- reaction HF + GeH2(OH)(GeH3) → H2 + GeHF(OH)(GeH3) in aqueous solution, undissociated solutes at 1 mol L⁻¹ in pure water, no explicit solvent molecules: ωB97M-V/C-PCM//B3LYP-D4 (remark: checked against only a few measurements) ΔG of reaction (25 °C) -51.4 kJ/mol
- reaction H3PO4 + GeF3(OSiH3) → P(O)(OH)2(OGeF3) + SiH3(OH) in aqueous solution, undissociated solutes at 1 mol L⁻¹ in pure water, no explicit solvent molecules: LC-ωPBE-D3(BJ)/SMD//B3LYP-D4 (remark: checked against only a few measurements) ΔG of reaction (25 °C) 20.0 kJ/mol